Computed values

Calculations on a Zr atom (in C9H17N2Zr; bonded to 2 N and 5 C, and to 2 O of the surface) of the adsorbed product of the step O-H* + ZrCp(NMe2)3 → O-Zr(C5H5)(NMe2)2* + HNMe2 on ZrO2(-111) (monoclinic, hydroxylated, bridging OH at 4.5 nm⁻²) (adsorbed at an areal density of 0.75/nm²) with HSE06 ΔSCF on r2SCAN+rVV10 geometries (remark: its lab check passed, but had no case like this; the product may have lower forms; less sure for a transition metal in a compound) yield a Zr 3d5/2 binding energy shift relative to the substrate peak of -0.49 eV.